When TiNbCoSi₂ (I4̄m2, tetragonal) (pressure: 7.5 GPa) is calculated with SevenNet-0 (machine-learned potential) (remark: without LO-TO splitting), the highest zone-center phonon frequency is 610 cm-1.
We ran v2-sregTM on Hf₆ZrTiPd₄ (I4mm, tetragonal) and found that its density of states within about 0.4 eV of the Fermi level is 0.701 states/eV per atom.
We ran r2SCAN meta-GGA on ordered Mg₀.₅Hg₀.₅O (R3̄m, rhombohedral) (remark: without LO-TO splitting) and found that its highest zone-center phonon frequency is 679 cm-1.
We ran RPA@PBEsol on TiN (P6̄2m, hexagonal) (remark: doubtful: it includes the strain energy of another functional's geometry) and found that its formation energy is -1.31 eV/atom. When TiN (Fm-3m) is measured, the formation enthalpy is -336.4 kJ/mol (298 K).
When SrYNO (P4/mmm, tetragonal) is calculated with DFT (PBEsol), the elastic Debye temperature is 532.9 K.
We ran DFT (PBEsol) on HfZrMo₂Si₂ (Cm, monoclinic) and found that its volume is 16.2 Å³/atom.
We ran r2SCAN meta-GGA on Al₃PAs₂ (P6₃mc, hexagonal) and found that its formation energy is -0.66 eV/atom.
When MoPt3Al2 (P4/mmm) (on the lattice of MoRu3Al2) is calculated with SevenNet-l3i5 (machine-learned potential) (remark: without LO-TO splitting), the highest zone-center phonon frequency is 372 cm-1.
We ran DFT (PBEsol) on MnGe₄S₂Se₃ (R3m, rhombohedral) (remark: not the ground state) and found that its formation energy is -0.26 eV/atom.
We ran DFT (PBEsol) on InGa₃AlAs₂Sb₃ (Cm, monoclinic) (pressure: 6 GPa) and found that its volume is 24.9 Å³/atom.
When Ga2Al5P4As3 (R3m) (on the lattice of Ga2Al5P4Sb3) is calculated with HSE06 hybrid DFT, the calculated band gap is 1.57 eV.
When RuWO₄ (I4₁md, tetragonal) is calculated with HISS (remark: doubtful: the cell and its end members may not have kept one structure), the energy of mixing from RuO2 and WO2 in the P42/mnm structure is -315.2 meV/atom.